First-principles data

H in a subsurface interstice of the Mo/Si-terminated tetragonal MoSi2(110) slab, 1.9 H nm⁻², minimum-energy site for 2.15 Å ≤ depth ≤ 4.3 Å | RPBE on rescaled rev-vdW-DF2 geometries (remark: the same calculation in rev-vdW-DF2 missed its lab check on pure metals) | absorption energy (H taken from gaseous ½ H2, negative if exothermic): 1.11 eV | energy relative to H on the surface: 1.24 eV